Calculated properties

[DFT (PBEsol)] MgLaAu₂Zn₂(112̄0) surface (P3̄m1, no. 164), 4.5 Å film: surface formation energy = 1.09 J/m²
[hybrid DFT (HSE06)] Ta4FeRh (P4/mcc), (101) surface, 7.8 Å film (remark: doubtful: it includes the strain energy of another functional's geometry): surface formation energy = 2.75 J/m²
[r2SCAN-L] MoNiB₂(001) surface (Pnma, no. 62), 13.4 Å film (remark: doubtful: it includes the strain energy of another functional's geometry): surface formation energy = 2.05 J/m²
[hybrid DFT (HSE06)] CsYHgSe3 (Cmcm), (110) surface, 12.2 Å film: surface formation energy = 0.29 J/m²
[hybrid DFT (HSE06)] TlAsF6 (R-3), (11-20) surface, 11.3 Å film: surface formation energy = 0.06 J/m²
[DFT (r2SCAN)] Sr4IrAu (P4/mmm), (101) surface, 8.5 Å film: surface formation energy = 0.44 J/m²
[hybrid DFT (HSE06)] Pd₈Sn(110) surface (I4/mmm, no. 139), 11.7 Å film (remark: doubtful: it includes the strain energy of another functional's geometry): surface formation energy = 1.42 J/m²
[DFT (r2SCAN)] Y₄ScSb₅(100) surface (I4/m, no. 87), 9.6 Å film: surface formation energy = 0.81 J/m²
[hybrid DFT (HSE06)] PtPb₂(100) surface (I4/mcm, no. 140), 10.5 Å film (remark: doubtful: it includes the strain energy of another functional's geometry): surface formation energy = 0.38 J/m²
[DFT (r2SCAN)] La₃Pt₂NiSn₃(101̄0) surface (P6̄2m, no. 189), 19.7 Å film: surface formation energy = 1.11 J/m²
[DFT (PBEsol)] barium disilicide(101̄1) surface (P6/mmm, no. 191), 8.7 Å film (remark: doubtful: the reference from which the result counts may be unsound): surface formation energy = 0.51 J/m²
[HISS] Pb₃SSeTe(100) surface (C2/m, no. 12), 13.0 Å film (remark: doubtful: it includes the strain energy of another functional's geometry): surface formation energy = 0.24 J/m²
[DFT (r2SCAN)] Zr5NiZn4 (P4/mmm), (101) surface, 9.6 Å film: surface formation energy = 1.87 J/m²
[hybrid DFT (HSE06)] Fe₈Sn(101) surface (I4/mmm, no. 139), 12.9 Å film (remark: doubtful: it includes the strain energy of another functional's geometry): surface formation energy = -1.48 J/m²
[HSE12s] Cu₂Ni₃Ge₂(101̄1) surface (R3̄m, no. 166), 10.1 Å film (remark: doubtful: it includes the strain energy of another functional's geometry): surface formation energy = 1.95 J/m²
[DFT (r2SCAN)] Hf₂TiVN₄(112̄0) surface (R3̄m, no. 166), 7.7 Å film (remark: doubtful): surface formation energy = 2.66 J/m²
[DFT (PBEsol)] RbAgC2 (P4/mmm), (110) surface, 9.5 Å film: surface formation energy = 0.14 J/m²
[DFT (r2SCAN)] lithium superoxide(001) surface (Pa3̄, no. 205), 12.0 Å film (remark: doubtful: the cells may be in different spin or electronic states, so their differences needn't come from the stated change): surface formation energy = -0.34 J/m²
[vdW-DF3-opt1] Ag₂HgSiS₃Te(010) surface (Cm, no. 8), 4.0 Å film (remark: doubtful: it includes the strain energy of another functional's geometry): surface formation energy = 0.44 J/m²
[DFT-LDA] SrIrIn₂(001) surface (Cmcm, no. 63), 12.1 Å film (remark: doubtful: it includes the strain energy of another functional's geometry): surface formation energy = 1.19 J/m²
[hybrid DFT (HSE06)] Rb₂HgGeSe₄(100) surface (I4̄, no. 82), 7.7 Å film: surface formation energy = 0.14 J/m²
[DFT (PBEsol)] Cs₂Li₃At₅(010) surface (C2/m, no. 12), 9.6 Å film: surface formation energy = 0.12 J/m²
[DFT (r2SCAN)] ScIrGa(001) surface (Pnma, no. 62), 7.5 Å film: surface formation energy = 1.97 J/m²
[DFT (PBEsol)] ScPt₃Al₂(101̄0) surface (P6₃/mmc, no. 194), 3.7 Å film: surface formation energy = 2.03 J/m²